First-principles data

YGaF6 (Fm-3m, No. 225) by r2SCAN0 -> magnetization M 0.0 μB per atom